First-principles data

Calculations on the gas-phase dissociation CoOBr → CoO + Br with PBE0-D3(BJ)//ωB97X-D3(BJ) (remark: not checked against measurements) yield a BDE at 0 K of 3.57 eV.

With r²SCAN+rVV10, we obtain for the reaction HfCp(NMe2)3 → C11H22HfN3* + H* (by C-H scission; HfCp(NMe2)3 = (cyclopentadienyl)tris(dimethylamido)hafnium) at a full inhibitor layer of acetylacetone (enol) (bound by Hacac → C5H7O2* + ½ H2; 2.7 per nm²) on bare W(110) surface (cell footprint 1.48 nm²) a QTAIM charge of the reacting W atom at the transition state of 0.21 e, a QTAIM charge of the reacting C atom at the transition state of 0.54 e and a QTAIM charge of the reacting H atom at the transition state of -0.31 e.